DFT results

According to HSE06 hybrid DFT, boron on silicon's site with extra hydrogen near the interface of amorphous SiO2 on amorphous InGaZnO4, model 2 (distance from interface 1 into the amorphous SiO2: 3.0 Å) (remark: one site in one model) has a net spin magnetic moment in charge state +1 of 1 μB and a Hirshfeld spin on the main spin-bearing atom, O, q = +1 of 0.84 μB.
According to HSE06 hybrid DFT, interstitial H near the interface of amorphous Al2O3 on amorphous InGaZnO4 (5.2 Å into the amorphous Al2O3 from interface 2, bonded to 1 O at charge +1, bonded to 1 Al at charge -1) (remark: one site in one model) has a net spin magnetic moment in charge state -1 of 0.00 μB, a distance from the H atom to its nearest bonded neighbor, Al, in the -1 charge state of 1.726 Å and an IAO charge of the H atom, charge state -1 of -0.27 e.
According to HSE06 hybrid DFT, a Si dangling bond (backed by three Si, a centre of the Pb family) near the interface of SiO2 layer on Si(001) (model no. 2) (depth in Si = 1.1 Å, relative to interface 1) (remark: one site in one model) has a net spin magnetic moment in charge state 0 of 1 μB, a closest-neighbor bond length of the Si atom, to another Si, charge state 0 of 2.343 Å, an IAO charge of the Si atom, charge state 0 of -0.10 e and a Hirshfeld spin on the main spin-bearing atom, Si, q = 0 of 0.57 μB.
At the HSE06 hybrid DFT level, a near-interface oxygen vacancy at SiO2/4H-SiC(11-20) (z = 4.9 Å into a-SiO2 (z = 0 at interface 1), bonding neighbors: 2 Si) (remark: one site in one model) shows a net spin magnetic moment in charge state +1 of 1 μB, a d_min(Si–Si) across the vacancy, q = +1 of 4.51 Å and a Hirshfeld spin on the main spin-bearing atom, Si, q = +1 of 0.67 μB.
According to HSE06 hybrid DFT, defect complex of N_O and H near the interface of amorphous Al2O3 on amorphous InGaZn4O7 (distance from interface 1 into the amorphous InGaZn4O7: 6.4 Å) (remark: one site in one model) has a net spin magnetic moment in charge state +2 of 0.00 μB.
According to HSE06 hybrid DFT, substitutional vanadium at the W site with an adjacent H adatom in free-standing monolayer 2H-WSe2 (remark: the same atoms are lower as another defect; such sites, shapes and spins missed their lab check) has a net spin magnetic moment (q = +1) of 1 μB, a V–Se bond length to the nearest neighbor (q = +1) of 2.45 Å, a Bader (QTAIM) charge of the V atom, q = +1 of 1.28 e, a H–Se bond length to the nearest neighbor (q = +1) of 1.48 Å, a z(H) − z(outer atomic plane), charge state q = +1 of 1.28 Å and a Bader (QTAIM) charge of the H atom, q = +1 of -0.01 e.
According to rev-vdW-DF2 on r2SCAN+rVV10 geometries, a single O2 molecule on suspended single-layer h-BN containing a one-ring, six-atom vacancy with 6 singly H-terminated edge atoms (at the maximum of the minimum-energy path through the sheet) (remark: the molecule can also react with the sheet) has a total spin moment Ms of 2 μB.
According to HSE06 hybrid DFT, complex of one oxygen vacancy and 2 hydrogen atoms near the a-Al2O3/a-In3GaZn2O8 interface (distance from interface 1 into the amorphous In3GaZn2O8: 2.6 Å) (remark: one site in one model; the passivant doesn't stay bonded at the defect) has a net spin magnetic moment in charge state +2 of 0.00 μB.